DFT results

With r²SCAN, we obtain for Mn$_{4}$FeZnN$_{2}$ (space group No. 187) a shear modulus of 86.9 GPa, a Young's modulus of 205 GPa, a Poisson ratio of 0.18, a density of 6.74 g/cm³, a hydrostatic bulk modulus of 107 GPa and a universal anisotropy index of 0.01.